First-principles data

| Formula | Symmetry | System | Method | Bader charge of S [e] | Bader volume of S [Å³] |
|---|---|---|---|---|---|
| Ni2Si (dinickel silicide) | Pnma | interstitial S, a further low-energy position, S adjacent to 5 Ni and 2 Si, 1.54 Å off the closest undisplaced Si site | r²SCAN | -1.08 | 13.3 |